We ran GGA-PBEsol on trigonal Sr2VSnS6 in P-3m1, trigonal (under 6 GPa) and found that its V/N is 19.8 Å3/atom. We ran DFT-LDA on cubic CaMg in Pm-3m, cubic and found that its V/N is 29.8 Å3/atom.